Computed values

Within HSE, MgFeGaO<sub>4</sub> (space group P4<sub>1</sub>22) is found to have a calculated lowest direct bandgap of 3.38 eV and a calculated band gap with SOC of 3.24 eV.